Simulation summary

With hybrid DFT (HSE06), we obtain for Tl₃ScF₆ (R3̄) a calculated Eg (direct) of 5.41 eV.
Calculations on Li₆Mg₅In₄Cl₂₀ (P2₁/c) with hybrid DFT (HSE06) yield a calculated band gap of 4.37 eV.